1. 4H-SiC, C–C complex (C_Si–C_i), in its lowest form at each charge: DFT-HSE06 (remark: not checked against measurements) relaxation volume (charge +1, Fermi level at the valence band top) 0.4 Å³, relaxation volume (charge +1, Fermi level at the conduction band bottom) 0.8 Å³, slope of the formation energy with tensile biaxial strain in the (001) plane (charge +1, Fermi level at the valence band top) -34 meV/%, slope of the formation energy with tensile strain under uniaxial stress along [100] (charge +1, Fermi level at the valence band top, minimum over orientations) -82 meV/%, slope of the formation energy with tensile strain under uniaxial stress along [100] (charge +1, Fermi level at the valence band top, maximum over orientations) 125 meV/%